Calculated properties

Formula  Method  Conduction band discontinuity ΔE_c (positive if higher in Hg0.4375Zn0.5625Te) [eV]  Valence band discontinuity ΔE_v (positive if higher in Zn0.4375Mg0.5625Te) [eV]  Calculated band gap of Zn0.4375Mg0.5625Te [eV]  Calculated band gap of Hg0.4375Zn0.5625Te [eV]
ZnxMg1−xTe (x = 0.4375)/HgxZn1−xTe (x = 0.4375) heterojunction, coherently strained to (001)-oriented Hg0.4375Zn0.5625Te  HSE06+SOC  -0.987  -0.625  2.457  0.845